[r2SCAN+rVV10] Bi2 O8 Sc1 Y1 (C2, #5): formation energy = -2.21 eV per atom
[r2SCANh] Be1 Ca15 O20 Zn4 (P1, #1): energy above competing phases = 103 meV/atom
[HSE06+D3] InPSe2S2 (C2): volume = 24.8 Å³ per atom
[r²SCAN] Be7 Li2 Nb2 O11 (R3m, #160): bulk modulus = 195 GPa